Simulation summary

alpha-gallium mononitride, S(N)-V(Ga) complex, charge 0, spin 1, about C1 symmetry, nucleus: Ga with 4 N at 1.93 to 1.96 Å, 1.93 Å from the atom with the most spin, the lower in isotropic coupling's size of 2 such; r2SCAN on HSE06 geometries; quadrupole coupling eQVzz/h of ⁶⁹Ga: 11.1 MHz; net spin on the atom (in its Voronoi cell): -0.006 electrons
α-quartz SiO2(0001) with 9.7 geminal silanols per nm², Al atom (in C2H6Al; bonded to 2 C, and to 2 O of the surface) of the adsorbed product of the step O-H* + AlMe3 → O-AlMe2* + CH4, coverage 0.70 per nm²; HSE06 ΔSCF on r2SCAN+rVV10 geometries (remark: not checked against measurements; the product may have lower forms); core-level Al 2p3/2 binding-energy shift (relative to Al bonded to 3 C in gaseous AlMe3): -0.62 eV
clean C54-TiSi2(001), surface Si atom (bonded to Si and 4 Ti, and to Ti of the adsorbate; 0.1 Å below the adsorbate-free surface's top heavy atom; one of 2 alike) beside intact adsorbed TiBr4, coverage 0.64 × 10¹⁴ cm⁻²; RPBE ΔSCF on r2SCAN+rVV10 geometries (remark: its lab check passed, but had no case like this; the thin slab distorts; the surface is metastable, as it has a lower form; partly dissociated, with a bond stretched by over 18%); core-level Si 2p3/2 binding energy (from the Fermi level, calibrated to one measured line): 99.07 eV; core-level Si 2p3/2 binding-energy shift (relative to the substrate's own line): -0.01 eV
rearranged form of bare β-Si3N4(0001), one impact of a neutral 35 eV Ar atom, incident along the normal, aimed at a point 0.1 Å from the middle of the widest gap between the top atoms, on a line that passes 0.24 Å from N 1.7 Å below the top and 1.54 Å from Si 1.9 Å below the top, slab at 0 K, depths below the host's highest atom, negative above it; r2SCAN molecular dynamics (remark: one trajectory, not a mean); kinetic energy of the slab (at 1 fs): 0.00 eV; kinetic energy of the slab (at 6 fs): 0.00 eV; kinetic energy of the slab (at 11.1 fs): 0.08 eV; kinetic energy of the slab (at 16.6 fs): 2.71 eV; kinetic energy of the slab (at 17.9 fs): 4.57 eV; kinetic energy of the slab (at 25.7 fs): 14.61 eV
reaction Ni(C2H5)Cl* + H* → NiCl* + C2H6* on Al-terminated NiAl(100); r2SCAN+rVV10//rev-vdW-DF2 (remark: the same calculation in rev-vdW-DF2 missed its lab check); activation barrier from the separately adsorbed reactants: 1.04 eV
(001)-oriented polar orthorhombic HfO2 (space group Pca2_1) between short-circuited (110)-oriented molybdenum electrodes, 8 cation planes, bcc Mo electrodes strained to the film, abrupt interfaces, single domain, P relative to cubic fluorite, top interface with 1/2 O removed and 1/2 N added per outermost cation, P pointing toward the top interface; HSE06 band edges on the r2SCAN+rVV10 line-up (remark: this method missed its lab check); electron barrier (interface that the polarization points away from): 2.24 eV; electron barrier (interface that the polarization points toward): 1.94 eV; hole barrier (interface that the polarization points away from): 3.88 eV; hole barrier (interface that the polarization points toward): 4.18 eV
In-Ga-Zn oxide (amorphous, 1:2:1 metal atomic ratio), O atom (bonded to 2 In and 2 Ga; 2.67 Å from the defect) at interstitial H (charge -1; as a hydroxyl; nearest metals In at 2.6 Å, In at 2.6 Å, Ga at 2.7 Å, Ga at 2.8 Å and Ga at 3.0 Å); HSE06 on r2SCAN geometries (remark: such values missed their lab check; a learned potential made the glass; metals trap two of the electrons, and in HSE06 such forms are almost never as stable as charge +1; includes a lasting rearrangement of the glass); quadrupole coupling C_Q of ¹⁷O: -4.06 MHz
HfZrO4 (space group Pc), Si on Hf's site next to Si on Hf's site, polar orthorhombic phase, Hf and Zr in alternate (001) planes, charge -1, spin 1/2, about C1 symmetry, nucleus: Si with 4 O at 1.66 to 1.70 Å, part of the defect, 3.55 Å from the atom with the most spin; PBEsol on HSE06 geometries (remark: this charge is never the stable one; the isotropic part lacks core polarization); isotropic ²⁹Si hyperfine coupling a: 0.21 MHz; axial ²⁹Si hyperfine coupling b (A∥ = a + 2b): -0.28 MHz
wurtzite BeO with Mg on 25% of the cation sites, stress-free, one quasi-random Be36Mg12O48 cell, uniform polarization reversal through the layered hexagonal structure; HSE06 on r2SCAN+rVV10 geometries; calculated band gap (at the transition state): 6.53 eV
the reaction Al(CH3)2F* → Al(CH3)F* + CH3* on Al/Ru-terminated RuAl(110); harmonic transition-state theory on r2SCAN+rVV10//rev-vdW-DF2 (remark: the same calculation in rev-vdW-DF2 missed its lab check on barriers; the slab's lower magnetic state isn't used); log10 of the forward rate constant in s⁻¹ (200 °C): 12.3; log10 of the forward rate constant in s⁻¹ (300 °C): 12.3; log10 of the forward rate constant in s⁻¹ (400 °C): 12.3; log10 of the backward rate constant in s⁻¹ (300 °C, per site at unit coverages): 9.7; log10 of the reaction probability per collision from the gas (300 °C): 0.0
Mo diffusion along the (11-23)[1-100] symmetric tilt grain boundary in hcp Ru; GGA-PBEsol (remark: the same calculation in r2SCAN missed its lab check); migration barrier of the pair of substitutional Mo and a vacancy on Ru sites (along [1-100]): 1.38 eV; migration barrier of the pair of substitutional Mo and a vacancy on Ru sites (along [11-2-2]): 1.38 eV; migration barrier of the Mo interstitial or interstitialcy (along [1-100]): 1.06 eV
In-Ga-Zn oxide (amorphous, 3:1:1 metal atomic ratio), O atom (neighbours In at 2.09 Å (which has 6 O), In at 2.10 Å (5 O), In at 2.29 Å (6 O), In at 2.29 Å (5 O)), defect-free, melt-quenched sample 8, broadened by 1 eV, energy scale aligned to the experimental peak of ZnO; LAK with a full core hole on r2SCAN geometries (remark: such values missed their lab check; a learned potential made the glass); onset of the O K-edge absorption (where the cross-section reaches 0.25 Mb): 531.47 eV; centroid of the O K-edge absorption (over 528 to 548 eV): 538.26 eV; peak energy of the O K-edge absorption (1st of 3 peaks): 533.3 eV; peak energy of the O K-edge absorption (2nd of 3 peaks): 537.9 eV; peak energy of the O K-edge absorption (3rd of 3 peaks): 544.2 eV